harmonic transition-state theory on rev-vdW-DF2 run on dissociation step *CH3OH → *CH3 + *OH on Cl/Ir(111) with 7.8 Cl atoms per nm² already on the surface, 1.03 nm² surface supercell (remark: this method missed its lab check on clean surfaces' barriers; the search may have missed a lower arrangement of the layer; a lower path, on which other bonds change too, may exist) finished: common logarithm of the reaction probability per surface collision from the gas phase at 300 °C, layer blocking not included = -22.0
harmonic transition-state theory on rev-vdW-DF2 run on HCOOH(ads) → HCOO(ads) + H(ads) on Ru(10-15) with 1.2 nm⁻² of preadsorbed 2,3-dimethylbutadiene, 1.69 nm² cell, dmbd: 2,3-dimethylbutadiene (remark: this method missed its lab check on clean surfaces' barriers; any barrier to entering the layer is left out) finished: common logarithm of the reaction probability per surface collision from the gas phase at 300 °C, layer blocking not included = 0.0
harmonic transition-state theory on rev-vdW-DF2 run on the reaction Rh(EtCp)(chd)* → Rh(cyclo[CH2CHCHCHCHCH])(EtCp)* + H* on Rh(111) precovered with 1.3 (EtCp) per nm², 1.57 nm² cell, chd: 1,3-cyclohexadiene (remark: this method missed its lab check on clean surfaces' barriers; any barrier to entering the layer is left out; may be too fast, as any rise to the separated fragments isn't counted) finished: common logarithm of the reaction probability per surface collision from the gas phase at 300 °C, layer blocking not included = -0.3
harmonic transition-state theory on r²SCAN+rVV10//rev-vdW-DF2 run on the reaction H2O* → OH* + H* on Mo(110) precovered with 4.5 N(CH3)2 per nm², 1.12 nm² cell (remark: the same calculation in rev-vdW-DF2 missed its lab check on clean surfaces' barriers; the layer rearranges into a higher form than its reference, and a lower one may exist; any barrier to entering the layer is left out) finished: common logarithm of the reaction probability per surface collision from the gas phase at 300 °C, layer blocking not included = -2.2